Calculated properties

HISS gives Tl2ZrCl4Br2 (space group C2/m) a calculated smallest direct gap of 4.822 eV and a hole mass (harmonic mean over directions) of 1.444 m_e.